{"formula": "Pd2AuNi5", "sg": "No. 65", "xc": "HISS", "net spin moment [μB per atom]": 0.66}
{"formula": "InAlMn2", "sg": "No. 123", "xc": "r2SCAN+rVV10", "net spin moment [μB per atom]": 1.69}
{"formula": "Au4Rh3Pt2", "sg": "No. 42", "xc": "r2SCAN meta-GGA", "net spin moment [μB per atom]": 0.39}
{"formula": "CoFeNbSi", "sg": "No. 216", "xc": "BEEF-vdW", "net spin moment [μB per atom]": 0.50}
{"formula": "ZrTiVS6", "sg": "Cm", "case": "on the lattice of ZrTiSnS6", "xc": "rVV10", "net spin moment [μB per atom]": 0.11}
{"formula": "CdPdNiIn", "sg": "F-43m", "case": "on the lattice of MgPdNiIn", "xc": "BLYP", "net spin moment [μB per atom]": 0.00}
{"formula": "BiNiRbF6", "sg": "No. 143", "xc": "HSE06 hybrid DFT", "net spin moment [μB per atom]": 0.22}
{"formula": "TiHf4", "sg": "R-3m", "xc": "r2SCAN meta-GGA", "net spin moment [μB per atom]": 0.70}
{"formula": "NiCo5Pt2Ge4", "sg": "No. 42", "xc": "HSE06 hybrid DFT", "remark": "doubtful: the cell isn't fully relaxed", "net spin moment [μB per atom]": 0.66}
{"formula": "VRb2Cl3F", "sg": "No. 71", "case": "under uniaxial strain of +1.6% in the [001] direction", "xc": "DFT (PBEsol)", "remark": "not the ground state", "net spin moment [μB per atom]": 0.43}
{"formula": "Cr3Si", "sg": "No. 225", "case": "under uniaxial strain of -0.8% in the [001] direction", "xc": "r2SCAN meta-GGA", "remark": "doubtful", "net spin moment [μB per atom]": 0.50}
{"formula": "InRu2Cr", "sg": "No. 166", "xc": "optB86b-vdW", "remark": "not the ground state", "net spin moment [μB per atom]": 0.00}